Computed values

| formula | case | theory | mixing enthalpy ΔH_mix with respect to GeS and SnS in the same 2D structure [meV atom⁻¹] |
|---|---|---|---|
| Sn₂GeS₃ | 2D form | MACE-MPA-0 (machine-learned potential) | -0.071 |